{"formula": "Ta2HfSi", "sg": "Cmcm", "xc": "r²SCAN", "E_form [eV atom⁻¹]": -0.5}
{"formula": "Ir6Ru2Fe", "sg": "C2/m", "xc": "r²SCAN", "E_form [eV atom⁻¹]": 0.0}